Task: estimate the AM05 result for a neutral Co interstitial in skutterudite CoAs3 (Im-3) (32-atom cell) (remark: doubtful: the moment doesn't fit the electron count, so bands are partly filled on this k-mesh).
Answer: net spin magnetisation per cell 0.675 Bohr magnetons and maximum spin magnetic moment on a single atom 0.397 Bohr magnetons

Q: What does LDA give for a neutral tungsten vacancy defect (next to 3 Se and 3 Te) in W2SeTe3 (P3m1) (supercell size: 24 atoms) (remark: doubtful)?
A: The net spin magnetisation per cell is 0.266 Bohr magnetons and the maximum spin magnetic moment on a single atom is 0.024 Bohr magnetons.

Q: What does revPBE give for a gallium substitutional on silicon in 2H-silicon carbide (P6_3mc) (with 5.56% gallium) (remark: doubtful)?
A: The net spin magnetisation per cell is 0.333 Bohr magnetons and the maximum spin magnetic moment on a single atom is 0.028 Bohr magnetons.

Task: estimate the vdW-DF-cx result for a neutral carbon vacancy (site 2 of 2) in graphite (carbon) (P6_3/mmc) (supercell size: 36 atoms) (remark: doubtful: the moment doesn't fit the electron count, so bands are partly filled on this k-mesh).
Answer: net spin magnetisation per cell 1.473 Bohr magnetons and maximum spin magnetic moment on a single atom 0.346 Bohr magnetons

Task: estimate the PBE result for a neutral aluminum vacancy defect (site 1 of 4) in Al4P3As (R3m) (supercell size: 32 atoms) (remark: doubtful: the moment doesn't fit the electron count, so bands are partly filled on this k-mesh).
Answer: net spin magnetisation per cell 1.222 Bohr magnetons and maximum spin magnetic moment on a single atom 0.114 Bohr magnetons

Task: estimate the WC result for a neutral zinc vacancy defect in MgZnSe2 (P3m1) (supercell size: 36 atoms).
Answer: net spin magnetisation per cell 1.997 Bohr magnetons and maximum spin magnetic moment on a single atom 0.370 Bohr magnetons

Q: What does SCAN give for Sn substituting for As in wurtzite AlAs (P63mc) (1 in 18) (remark: doubtful: the moment doesn't fit the electron count, so bands are partly filled on this k-mesh)?
A: The net spin magnetisation per cell is 0.501 Bohr magnetons and the maximum spin magnetic moment on a single atom is 0.147 Bohr magnetons.

Task: estimate the LDA result for Y substituting for Zr (site 1 of 2) in Zr2GeSiO8 (I-4) (1 in 4) (remark: doubtful).
Answer: net spin magnetisation per cell 0.001 Bohr magnetons and maximum spin magnetic moment on a single atom 0.000 Bohr magnetons

Task: estimate the LDA result for a neutral interstitial hydrogen atom in Ge2Sc2Te5 (P-3m1) (supercell size: 36 atoms).
Answer: net spin magnetisation per cell 1 Bohr magnetons and maximum spin magnetic moment on a single atom 0.467 Bohr magnetons

Task: estimate the HSE06 result for a lead substitutional on aluminum in ScAlO3 (scandium aluminate) (R3c) (with 25% lead).
Answer: net spin magnetisation per cell 1 Bohr magnetons and maximum spin magnetic moment on a single atom 0.281 Bohr magnetons

Task: estimate the PBE+D3(BJ) result for a neutral indium vacancy defect (site 2 of 2) in epsilon-indium monoselenide (supercell size: 32 atoms) (remark: doubtful: the moment doesn't fit the electron count, so bands are partly filled on this k-mesh).
Answer: net spin magnetisation per cell 0.556 Bohr magnetons and maximum spin magnetic moment on a single atom 0.039 Bohr magnetons

Q: What does PBEsol give for a hafnium substitutional on yttrium in LaYAl2O6 (R32) (sublattice concentration 1/4) (remark: doubtful: the moment doesn't fit the electron count, so bands are partly filled on this k-mesh)?
A: The net spin magnetisation per cell is 0.853 Bohr magnetons and the maximum spin magnetic moment on a single atom is 0.377 Bohr magnetons.

Task: estimate the r²SCAN result for a cadmium substitutional on aluminum in InGa2AlO6 (R3) (sublattice concentration 1/4).
Answer: net spin magnetisation per cell 0.999 Bohr magnetons and maximum spin magnetic moment on a single atom 0.128 Bohr magnetons

Task: estimate the r²SCAN result for a titanium substitutional on bismuth (site 2 of 2) in Bi2FeAlO6 (R3) (sublattice concentration 1/8) (remark: not the ground state).
Answer: net spin magnetisation per cell 19 Bohr magnetons and maximum spin magnetic moment on a single atom 4.080 Bohr magnetons

Task: estimate the PBEsol result for a neutral native oxygen interstitial in MnV2O6 (manganese metavanadate) (C2/m) (supercell size: 27 atoms).
Answer: net spin magnetisation per cell 15 Bohr magnetons and maximum spin magnetic moment on a single atom 3.664 Bohr magnetons

Task: estimate the WC result for a carbon substitutional on nitrogen (site 2 of 2) in beta-silicon nitride (with 6.25% carbon).
Answer: net spin magnetisation per cell 1 Bohr magnetons and maximum spin magnetic moment on a single atom 0.682 Bohr magnetons